Calculated properties

A neutral W vacancy defect (Vac_W) in Ti2W (space group I4/mmm) (27-atom simulation cell, Ti-rich chemical potentials) was studied in r2SCAN+rVV10+SOC (remark: doubtful: it includes the strain energy of another functional's geometry), where its formation enthalpy equals 2.34 eV.